Calculated properties

Calculations on He_i diffusion in trigonal Ni2Al3 [P-3m1] (top of the in-plane migration barrier, (001) plane, He in a 2Al+2Ni environment, host Al off-lattice) with r²SCAN yield a ħω of He (softer of two modes perpendicular to the path, fixed host) of 41 meV and an energy ħω of the higher of the two He modes transverse to the diffusion path (frozen lattice) of 68 meV.

Calculations on one He atom captured by the Ta monovacancy in hexagonal tantalum(III) nitride [P-62m] (most favorable of the nonequivalent Ta sites, He surrounded by 6 N and 2 Ta atoms) with r²SCAN yield a lowest of the three local vibrational mode energies of He (host atoms fixed) of 61 meV, an intermediate ħω of the three localized He modes in a rigid host lattice of 61 meV and a highest vibrational mode energy ħω of He (host atoms fixed) of 78 meV.